First-principles data

CsH (space group P6$_3$/mmc, hexagonal), (10$\bar{1}$0) slab, 14.9 Å thin film | DFT-HSE06 | γ$_{surf}$: 0.16 J/m^2
HfZrCu$_6$ (space group R$\bar{3}$, rhombohedral), (11$\bar{2}$0) slab, 11.1 Å thin film | DFT-HSE06 (remark: doubtful: it includes the strain energy of another functional's geometry) | γ$_{surf}$: 1.69 J/m^2
Y$_6$Rh$_5$Pd (space group Cmmm, orthorhombic), (010) slab, 21.5 Å thin film | vdW-DF3-opt2 (remark: doubtful: it includes the strain energy of another functional's geometry) | γ$_{surf}$: 1.47 J/m^2
RbAlS$_2$ (space group Ama2, orthorhombic), (110) slab, 13.1 Å thin film | DFT-r2SCAN | γ$_{surf}$: 0.58 J/m^2
Mg3Y3Pd2Au (space group P-62m), (10-10) surface, 6.4 Å film | PET-MAD-S 1.6 (machine-learned potential) | γ$_{surf}$: 1.27 J/m^2
LaYO$_4$ (space group Cm, monoclinic), (010) slab, 4.0 Å thin film | r2SCAN+D3(BJ) | γ$_{surf}$: 1.18 J/m^2
TiNiCu$_2$ (space group P4/nmm, tetragonal), (100) slab, 9.2 Å thin film | DFT-PBEsol | γ$_{surf}$: 2.40 J/m^2
PdPb$_2$ (space group I4/mcm, tetragonal), (100) slab, 6.9 Å thin film | MACE-MPA-0 (machine-learned potential) | γ$_{surf}$: 0.47 J/m^2
Pd$_8$Cu (space group I4/mmm, tetragonal), (110) slab, 5.8 Å thin film | EAM (force field) | γ$_{surf}$: 1.66 J/m^2
Cd5S3Te2 (space group R3m), (11-20) surface, 4.3 Å film | optPBE-vdW (remark: doubtful: it includes the strain energy of another functional's geometry) | γ$_{surf}$: 0.31 J/m^2
LiRuO3 (space group Pnma), (001) surface, 5.0 Å film | DFT-PBEsol | γ$_{surf}$: 1.25 J/m^2
Pt$_2$AuGa$_2$ (space group P4/mbm, tetragonal), (100) slab, 7.4 Å thin film | MS-B86bl (remark: doubtful: it includes the strain energy of another functional's geometry) | γ$_{surf}$: 1.26 J/m^2
BaCu$_2$Se$_2$ (space group P$\bar{3}$m1, trigonal), (11$\bar{2}$0) slab, 10.4 Å thin film | DFT-HSE06 | γ$_{surf}$: 0.28 J/m^2
MgCdTe$_2$ (space group Cm, monoclinic), (010) slab, 6.9 Å thin film | BLYP (remark: doubtful: it includes the strain energy of another functional's geometry) | γ$_{surf}$: 0.25 J/m^2
IrCu (space group C2/m), (010) surface, 8.0 Å film | HSE03 (remark: doubtful: it includes the strain energy of another functional's geometry) | γ$_{surf}$: 2.02 J/m^2
Mg$_3$ZnO$_4$ (space group Imm2, orthorhombic), (100) slab, 7.0 Å thin film | SevenNet-l3i5 (machine-learned potential) | γ$_{surf}$: 1.09 J/m^2
Zn$_2$SnO$_4$ (space group Cmmm, orthorhombic), (110) slab, 4.8 Å thin film | DFT-PBEsol | γ$_{surf}$: 0.48 J/m^2
BaV2O6 (space group C2/m), (010) surface, 7.5 Å film | MS0 (remark: doubtful: it includes the strain energy of another functional's geometry) | γ$_{surf}$: 0.28 J/m^2
BiGaO$_3$ (space group P2$_1$/c, monoclinic), (001) slab, 15.1 Å thin film | vdW-DF-C09 (remark: doubtful: it includes the strain energy of another functional's geometry) | γ$_{surf}$: 0.61 J/m^2
HgZnO$_2$ (space group R$\bar{3}$m, rhombohedral), (11$\bar{2}$0) slab, 8.0 Å thin film | DFT-PBEsol | γ$_{surf}$: 0.48 J/m^2
Pd$_3$Se$_2$ (space group Cmcm, orthorhombic), (100) slab, 7.1 Å thin film | DFT (LDA) (remark: doubtful: it includes the strain energy of another functional's geometry) | γ$_{surf}$: 0.79 J/m^2
YNbSi (space group I4/mmm), (100) surface, 3.9 Å film | vdW-DF2 (remark: doubtful: it includes the strain energy of another functional's geometry) | γ$_{surf}$: 1.54 J/m^2
Ag$_2$ClBr (space group Fmm2, orthorhombic), (010) slab, 17.7 Å thin film | HSEsol (remark: doubtful: it includes the strain energy of another functional's geometry) | γ$_{surf}$: 0.09 J/m^2
anatase TiO$_2$, (101) slab, 7.0 Å thin film | Buckingham (force field) | γ$_{surf}$: 1.39 J/m^2 [lab value: TiO2 (anatase, I41/amd): mean surface energy 0.7 J/m²]
Ti$_4$WCo$_3$ (space group P4/mmm, tetragonal), (110) slab, 4.3 Å thin film | BEEF-vdW (remark: doubtful: it includes the strain energy of another functional's geometry) | γ$_{surf}$: 2.12 J/m^2
InAlPAs (space group Pmn2$_1$, orthorhombic), (100) slab, 8.2 Å thin film | PET-OMat-S (machine-learned potential) | γ$_{surf}$: 0.64 J/m^2
TaCu (space group P4/nmm), (101) surface, 10.4 Å film | rVV10 (remark: doubtful: it includes the strain energy of another functional's geometry) | γ$_{surf}$: 2.43 J/m^2
V$_2$PtSi$_2$ (space group P4/mbm, tetragonal), (100) slab, 6.2 Å thin film | DFT-PBEsol | γ$_{surf}$: 2.45 J/m^2
SrTcO$_3$ (space group C2/m, monoclinic), (100) slab, 18.2 Å thin film | DFT-PBEsol | γ$_{surf}$: 0.47 J/m^2
Li6S2Se (space group I4/mmm), (101) surface, 4.0 Å film | DFT (LDA) (remark: doubtful: it includes the strain energy of another functional's geometry) | γ$_{surf}$: 0.53 J/m^2
Pd$_3$Zn$_2$Al$_2$ (space group R$\bar{3}$m, rhombohedral), (0001) slab, 13.6 Å thin film | MACE-MPA-0 (machine-learned potential) | γ$_{surf}$: 1.00 J/m^2
BaAl2Te4 (space group P4/nbm), (101) surface, 10.5 Å film | DFT-HSE06 | γ$_{surf}$: 0.44 J/m^2